amorphous InGaZnO4 (cooled at 3 K/ps), Ga atom (with a share of the trapped electrons; neighbours O at 1.87, 1.87 and 1.92 Å; nearest metal In at 2.61 Å; 1.47 Å from the defect) at an O vacancy (charge 0; the missing O was bonded to 1 In, 1 Ga and 1 Zn; nearest metals Ga at 1.5 Å, Zn at 1.8 Å, In at 1.8 Å, In at 3.4 Å and Zn at 3.4 Å) by HSE06 ΔSCF on r²SCAN geometries (remark: not checked against measurements; a learned potential made the glass) -> Ga 2p core-level binding energy shift relative to the Ga average in the defect-free film -0.20 eV